First-principles data

| Compound | Space group | Case | observed | Method | Remark | Electron band mass [mₑ] |
|---|---|---|---|---|---|---|
| LaTiNbO6 | P-31c | - | - | TM | doubtful | 3.03 |
| orthorhombic Zr2SnSiO8 | Imm2 | with the lattice vectors of Ge2SnSiO8 | - | DFT-r2SCAN | - | 1.55 |
| trigonal Na2Ta2Se3S | P3m1 | (0001)-plane biaxial strain: +2% | - | GLLB-SC | doubtful | 0.35 |
| tetragonal Na2BaSiSe4 | I-42m | - | - | rVV10 | - | 0.45 |
| trigonal BaYO6I | P312 | - | - | r²SCAN+SOC | - | 0.62 |
| C51H33Cl3O4S4 | P1 | at 2 GPa | - | MGGAC | doubtful | 4.92 |
| rhombohedral Y2PdZnO6 | R-3 | - | - | DFT-HSE06 | - | 1.51 |
| trigonal AgNa2Cl3 | P-3m1 | - | - | AK13 | - | 0.94 |
| rhombohedral Ca3Nb2O8 | R-3m | - | - | DFT-HSE06 | - | 0.46 |
| SrBiPO6 | P312 | - | - | DFT-r2SCAN | - | 0.49 |
| rhombohedral AgBC4PN3 | R3m | uniaxial strain ∥ [11-20]: +1.2% | - | DFT-PBEsol | doubtful | 3.17 |
| monoclinic niobium oxide diiodide | C2/m | - | - | r²SCAN+D3(BJ) | doubtful | 0.54 |
| tetragonal CsKSe | P4/nmm | with the lattice vectors of CsTlSe | - | rMS-RPBEl | - | 0.32 |
| Pb3MgS4 | P4/mmm | +3% biaxial strain in the (001) plane | - | SCAN | - | 0.18 |
| rhombohedral CH6BF4N3 | R3m | - | - | DFT-r2SCAN | - | 2.27 |
| rock-salt SrO | Fm-3m | +3% biaxial strain in the (110) plane | unstrained SrO (Fm-3m): electron mass = 0.77 m_e (polaron, Hall mobility) | TASK | - | 0.55 |